DFT results

bare Mo(110) vs. amorphous Si3N4 (4.3 nm⁻² NH2, 4.3 nm⁻² NH), initial uptake of MoCl5 after the inhibitor 1,3-dimethylimidazol-2-ylidene (100 Pa; a layer with a one-molecule gap in each cell wherever it stays), precursor at 10 Pa / transition-state theory on rev-vdW-DF2//r²SCAN+rVV10 (no better than guessing on published processes) (remark: this method missed its lab check on sticking probabilities; first steps on ideal surfaces, not a film's selectivity; one patch of a glass that a learned potential made; the slab has a lower form; this approach missed its lab check on selectivity; uptake on Mo(110) may be too high; uptake on Si3N4 may be too high) / decadic logarithm of the uptake rate ratio r(Mo(110))/r(Si3N4) at 250 °C 0.0 / decadic logarithm of the uptake rate ratio r(Mo(110))/r(Si3N4) at 400 °C 0.5